DFT results

Crystal & Space group & Case & Functional & Remark & Result \\
\hline
cubic SrTiO3 (Pm-3m) with a 6.25% Ta fraction on the Ti sublattice (1.0×10²¹ cm⁻³) & - & periodic array of neutral dopants, at the undoped r2SCAN lattice, no spin-orbit coupling & DFT-r2SCAN & the same calculation in HSE06 missed its lab check; forms that distort the whole host were lower & calculated Δ(EC − EV) of the pristine host with the same density n of jellium-compensated electrons 0.088 eV; electron optical mass in the jellium-doped pure host at equal carrier density 0.740 m0; unscreened Drude plasma energy with the dopants replaced by jellium at the same free-electron density 1.40 eV \\
hexagonal TaN & P-62m & C_i, most stable site, C takes a site of N and pushes that atom out, C next to 5 Ta, host N displaced off the lattice sites & DFT-r2SCAN & - & shortest C-Ta interatomic distance 2.07 angstrom; d(C–V_N) with the vacancy at the nearest ideal N site 0.01 angstrom \\
zinc-blende GaP & - & (H_i + H_i) complex, charge 0, atom: Ga with 4 P at 2.35 to 2.40 Å, 2.2 Å from the defect & DFT-r2SCAN & - & ground-state Bader charge of Ga 0.81 e; change in Ga Bader charge relative to the perfect crystal 0.01 e \\
a-HfO2-coated a-InGaZnO4 & - & O atom (bonded to 3 Ga at 1.88 to 2.00 Å; 2.9 Å from the defect's centre; 4.8 Å into the amorphous InGaZnO4 from the other interface) at an O vacancy (charge 0; 6.5 Å into the amorphous InGaZnO4 from the interface) in a stack & r²SCAN ΔSCF on HSE06 geometries & atoms' shifts narrowly missed their lab check; one small model of the interface & change in the same atom's O 1s binding energy on introducing the defect -0.38 eV \\